| Compound | Symmetry | Theory | Effective mass of electrons [m_e] |
|---|---|---|---|
| sodium orthoplumbate | P1̄ | r2SCAN | 0.45 |
| CH₆BeBr₃P | Pc | r2SCAN+rVV10 | 0.79 |